Computed values

an extra N atom in amorphous W4N, in one cell, at the most stable site, with nearby atoms W 2.03, W 2.06, W 2.13, W 2.14, W 2.16 Å away, without zero-point energy; PBEsol on rescaled r2SCAN geometries (remark: not checked against measurements; a learned potential made the glass); dissolution energy per atom from gaseous N2 at the most stable site -1.57 eV
an extra F atom in amorphous WN, in one cell, at the most stable site, with nearby atoms W 2.22, W 2.25, W 2.26, N 2.48 Å away, without zero-point energy; RPBE on rescaled r2SCAN geometries (remark: not checked against measurements; a cell of the glass isn't fully settled; a most stable site has a host atom moved to another place, and a lower one may have been missed; a learned potential made the glass); dissolution energy per atom from gaseous F2 at the most stable site -2.16 eV
single Cl atom inserted into amorphous W36Si14N50, in one cell, at the most stable site, with nearby atoms W 2.54, W 2.75, N 2.77, N 2.85, W 3.18 Å away, without zero-point energy; PBEsol on rescaled r2SCAN geometries (remark: not checked against measurements; a site's energy may be too low, if the glass itself settled; a learned potential made the glass); dissolution energy per atom from gaseous Cl2 at the most stable site -1.49 eV
single He atom inserted into amorphous Ti35Al15N50, in one cell, at the most stable site, with nearby atoms N 2.40, N 2.44, N 2.47, Al 2.51, N 2.64, Al 2.73, N 2.73, Al 2.86, Ti 2.92, Ti 2.94, Ti 2.97, Ti 2.98, Ti 3.17, Ti 3.47, Ti 3.69 Å away, without zero-point energy; DFT-r2SCAN (remark: not checked against measurements; the glass itself settled at a site, which makes this unsure; a learned potential made the glass); solution energy at the most stable site per atom, relative to He gas 0.65 eV
single H atom inserted into amorphous Ti47N33O20, not ZPE-corrected, mean across cells; PBEsol on rescaled r2SCAN geometries (remark: not checked against measurements; a learned potential made the glass); dissolution energy per atom from gaseous H2 at the most stable site -0.62 eV
an extra Ar atom in amorphous Ti35Si22N43, in one cell, at the most stable site, with nearby atoms Ti 2.83, N 2.90, N 2.91, N 3.03, Ti 3.15, N 3.21, Si 3.25, Ti 3.46 Å away, without zero-point energy; PBEsol on rescaled r2SCAN geometries (remark: not checked against measurements; a learned potential made the glass); solution energy at the most stable site per atom, relative to Ar gas 0.72 eV
single O atom inserted into amorphous W36Si14N50, in one cell, at the most stable site, with nearby atoms Si 1.67, W 2.20, W 2.51, W 2.58 Å away, without zero-point energy; RPBE on rescaled r2SCAN geometries (remark: not checked against measurements; a learned potential made the glass); dissolution energy per atom from gaseous triplet O2 at the most stable site -3.52 eV
single C atom inserted into amorphous Ta50Si20N30, one periodic cell, energetically preferred site, d(Ta) = 2.16, 2.19, 2.21, 2.21, 2.26, 2.76 Å, ZPE-uncorrected; DFT-r2SCAN (remark: not checked against measurements; a cell of the glass isn't fully settled; a most stable site has a host atom moved to another place, and a lower one may have been missed; a learned potential made the glass); E_sol per atom at the most stable site, diamond reference -0.66 eV